Simulation summary

Compound, Case, Theory, Remark, Quadrupole coupling C_Q of ¹⁷O [MHz]
am-InGaZnO₄, "O atom (bonded to 1 In, 1 Ga and 2 Zn; to 1 Ga and 2 Zn without the defect; 3.64 Å from the defect) at an O vacancy holding one H (charge -1; as H on metal; the missing O was bonded to 1 In, 2 Ga and 1 Zn; nearest metals Ga at 1.8 Å, Ga at 2.1 Å, In at 2.3 Å, Zn at 2.4 Å and In at 3.7 Å)", HSE06 on r2SCAN geometries, "such values missed their lab check; a learned potential made the glass; metals trap two of the electrons, and in HSE06 such forms are almost never as stable as charge +1", -4.45